First-principles data

GGA-PBE predicts that the (112̄0) ZnYPO surface [R3̄m, rhombohedral] (5.8 Å film) has an ionization energy of 4.04 eV. RPBE predicts that Ca₂Rb₂Cs₃As₃ [Imm2, orthorhombic] has a hole effective mass mh* harmonically averaged over directions of 0.684 m_0. PET-OMAD-S+D3(BJ) (machine-learned potential) gives a sheet of WMoSe4 [Pmma] (2 layers) a cleavage energy of 0.92 J m⁻². GGA-PBE gives S substituting for Se (next to 3 Pt) in PdPtTe2Se2 [P3m1] (12.5% S) a density of states N(E) averaged over approximately EF ± 0.4 eV of 0.377 states/eV per atom.